Computed values

Ir₃Pt in #123 was studied in PBEsol, where its density of states within about 0.4 eV of the Fermi level equals 1.047 states/eV per atom.